DFT results

Compound & Space group & Theory & CIELAB lightness & Redness (a*) & CIE b* & Colour coordinate C* (CIELAB) \\
\hline
orthorhombic lanthanum palladium arsenide (La2PdAs) & Cmcm, orthorhombic & r²SCAN+rVV10 & 68 & -1 & 3 & 3 \\
monoclinic Sc6GeSi2Se3 & C2/m, monoclinic & r2SCAN meta-GGA & 70 & 2 & 3 & 4 \\
orthorhombic scandium cobalt silicide (ScCoSi2) & Cmcm, orthorhombic & r2SCAN meta-GGA & 75 & 2 & 0.00 & 2 \\
orthorhombic Hf-Pd-Cu compound HfPdCu2 & Pmmn, orthorhombic & r2SCAN meta-GGA & 75 & 0.00 & 0.00 & 1 \\